DFT results

* As2In3P (No. 119): mBJ electron effective mass m* 0.05 m₀
* BaO6PbSi2 (No. 38): PBE (remark: doubtful: it relaxed to a cell whose proportions differ from the given one's by over 8%) electron effective mass m* 0.84 m₀
* BaO6PbZr2 (No. 123), under biaxial strain of -0.5% in the (001) plane: PBE electron effective mass m* 0.91 m₀
* SnPbGeSi3N8 (Pm), +2% biaxial strain in the (001) plane: PBE electron effective mass m* 0.32 m₀
* GaLuO3 (No. 194): PBE electron effective mass m* 0.31 m₀
* ordered Ge0.5Si0.5O2 (No. 3): PBE electron effective mass m* 0.50 m₀
* Bi2Ge2SeTe4 (No. 8), under biaxial strain of +2% in the (001) plane: r2SCAN (remark: doubtful: the k-points may have missed a band edge, or a crossing of bands) electron effective mass m* 0.10 m₀
* SnC (P63mc): r2SCAN electron effective mass m* 0.09 m₀
* Sc2Ga2AlN5 (C2/m): PBEsol electron effective mass m* 0.47 m₀
* FK3Te (No. 221), biaxially strained by +2.4% in the (001) plane, cell otherwise fixed: PBE electron effective mass m* 0.28 m₀
* KScHf2O6 (Pmm2): PBE electron effective mass m* 2.51 m₀
* KLiNbO6Ta (No. 146): PBEsol electron effective mass m* 0.72 m₀